PBEsol predicts that Ca2OPo (P4/nmm) (remark: without LO-TO splitting) has a highest optical phonon frequency at Γ of 407 1/cm.
PET-OMat-S (machine-learned potential) predicts that Ti4AuCu (P4/mmm) has a G_VRH of 53.83 GPa, a Young's modulus (Voigt–Reuss–Hill average) of 141.1 GPa, a C11 of 189.9 GPa, a C12 of 68.40 GPa, a C13 of 108.7 GPa and a C33 of 165.2 GPa.
PBEsol predicts that Ru3CN2 (Amm2) has a near-Fermi-level density of states (DOS, window half-width ≈ 0.2 eV) of 0.688 states/eV per atom.
MACE-MPA-0 (machine-learned potential) predicts that ZnCd2S2Te (Cm) has an average volume per atom of 27.0 Å³/atom.
vdW-DF-cx gives AgPtCuAl (Pmmm) an average volume per atom of 14.5 Å³/atom.
WC predicts that potassium calcium bromide (KCaBr3) (Cmcm) (-2.25% biaxial strain in the (001) plane) has an average volume per atom of 30.7 Å³/atom.
SevenNet-0+D3(BJ) (machine-learned potential) gives BaMgB2O5 (C2) a lowest Γ-point phonon frequency excluding acoustic modes (imaginary reported as negative) of 106.1 1/cm.
MACE-MPA-0 (machine-learned potential) gives Ag2CaSnCl6 (R3) a formation enthalpy of -1.31 eV/atom.
PET-MAD-S 1.6 (machine-learned potential) predicts that MgHg2ZnTe4 (Pmm2) has an average volume per atom of 33.2 Å³/atom.
PBEsol gives Ba2LiO2Br (R-3m) a G_VRH of 14.26 GPa, a Young's modulus (Voigt–Reuss–Hill average) of 38.71 GPa, a C11 of 70.51 GPa, a C12 of 35.19 GPa and a C13 of 30.72 GPa.
PBEsol gives Ga3AsSb2 (Pmm2) a lowest Γ-point phonon frequency excluding acoustic modes (imaginary reported as negative) of 43.99 1/cm, a lattice thermal conductivity at 300 K, averaged over x, y and z of 16.08 W m-1 K-1 and a κl,avg (300 K, no isotope scattering) of 16.31 W m-1 K-1.
LC-ωPBE gives Rb2VF4 (I4/mmm) (+1% biaxial strain in the (001) plane) a calculated band gap of 8.95 eV.
HISS predicts that B20 RhSn has a calculated band gap of 0.00 eV.
HSE06 gives indium metal (In) (Cmcm) (remark: doubtful: it includes the strain energy of another functional's geometry) an energy per atom referenced to the I4/mmm structure of 7.09 meV per atom.
HSE06 predicts that Zr3TiBi2Sb2 (P3m1) has an average volume per atom of 24.5 Å³/atom.
LDA gives YRu2Cu2C (P4/mmm) a near-Fermi-level density of states (DOS, window half-width ≈ 0.2 eV) of 0.700 states/eV per atom.